DFT results

1. alpha-cristobalite SiO2 (101) surface carrying 4.9 × 10¹⁴ single silanols/cm², band of the antisymmetric Si-O stretch of O bonded to two Si (one mode per cell) at the reacting site before the step O-SiH3* + H2O → O-SiH2(OH)* + H2 (earlier: SiH3(NiPr2) binds at O-H and loses NiPr2 as HNiPr2), lateral cell size 1.6 nm²: rev-vdW-DF2 (remark: such values missed their lab check in r2SCAN+rVV10) harmonic vibrational frequency 1121 cm^-1